Simulation summary

Task: estimate the RPBE//rev-vdW-DF2 result for CO₂ adsorbed on the Ir(211) surface precovered with 9.1 × 10^14 CO/cm² (A = 1.09 nm²) (remark: the same calculation in rev-vdW-DF2 missed its lab check on clean surfaces).
Answer: ΔE_ads (negative for stable adsorption) 0.28 eV

Task: estimate the rev-vdW-DF2 result for SiFI₃* on Co/Si-terminated CoSi₂(110) (remark: this method missed its lab check).
Answer: ΔE_ads (negative for stable adsorption) -1.04 eV and formation energy referenced to gas-phase HF, SiH₄, HI and H₂ -4.21 eV

Q: What does RPBE//rev-vdW-DF2 give for Rh(hfac)(CO)2 adsorbed on Rh(111) precovered with 2.5 I per nm² (1.57 nm² cell, hfac: hexafluoroacetylacetonate) (remark: the same calculation in rev-vdW-DF2 missed its lab check on clean surfaces)?
A: The ΔE_ads (negative for stable adsorption) is 0.11 eV and the change in adsorption energy relative to the clean surface (positive = weaker binding) is 0.52 eV.

Task: estimate the rev-vdW-DF2//r2SCAN+rVV10 result for H₂O₂ on Cl-terminated Si(111), all top-layer Si dangling bonds capped by Cl (molecular adsorption, coverage 0.87 nm⁻²) (remark: not checked against measurements; at best metastable, as a reacted form is lower in r2SCAN+rVV10).
Answer: binding energy to the surface (negative if bound) -0.16 eV